Within HSE12s, MgLuCu₃Ag intermetallic in R3m, no. 160 (in the unit cell of MgScCu₃Ag) is found to have a density of states N(E) averaged over approximately E_F ± 0.2 eV of 0.395 states/eV per atom.

Within HSE12s, TaGe in I41md is found to have a density of states N(E) averaged over approximately E_F ± 0.2 eV of 0.717 states/eV per atom and an average Fermi velocity of 2.606 10⁵ m/s.